DFT results

Formula; Symmetry; System; lab value; Method; Remark; Result
AgCaPd2Pt2; Imm2; -; -; HSEsol; -; density of states within about 0.2 eV of the Fermi level 0.409 states/eV per atom
LaMo5; P4/mmm; -; -; optB88-vdW; -; density of states within about 0.2 eV of the Fermi level 1.077 states/eV per atom
MgSiAsP; I212121; -; -; WC; -; calculated band gap 1.1 eV
As2CrHf; P-3m1; -; -; r2SCAN+rVV10; -; "density of states within about 0.4 eV of the Fermi level 0.406 states/eV per atom; largest spin moment on one atom 3.121 μB"
AgCuInSc; F-43m; -; -; r2SCAN meta-GGA; -; "lattice constant a 6.566 Å; density 7.771 g/cm³; mean distance to the nearest neighbour 2.843 Å"
lanthanum oxyselenide (La2O2Se); P-3m1; at 0.5 GPa; -; GGA-PBEsol; without LO-TO splitting; highest zone-center phonon 388 cm-1
Au3BLa; Pm-3m; -; -; GGA-PBEsol; without LO-TO splitting; highest zone-center phonon 284 cm-1
HfMoSi6Ti; P2; -; -; HSE06 hybrid DFT; -; density of states within about 0.2 eV of the Fermi level 0.208 states/eV per atom
L21 CuNi2Sb; -; -; -; MACE-MPA-0 (machine-learned potential); -; volume 13 Å³/atom
ordered Cd0.25Zn0.75O; P-4m2; -; -; GGA-PBEsol; -; formation energy -1.3 eV/atom
LiNbO3-type magnesium metasilicate; -; at 1.5 GPa; MgSiO3 (enstatite, Pbca) at ambient pressure: band gap = 8.8 eV (300 K, normal-incidence specular reflectance); rMS-RPBEl; -; calculated smallest direct gap 5.833 eV
Ir; R-3m; -; Ir (fcc, Fm-3m): density = 22.42 g/cm³ (293 K); r2SCAN meta-GGA; -; "density 22.41 g/cm³; mean distance to the nearest neighbour 2.707 Å; lattice constant a 2.721 Å; lattice constant c 19.99 Å; mean distance from the Ir site to its 12 nearest neighbours 2.721 Å"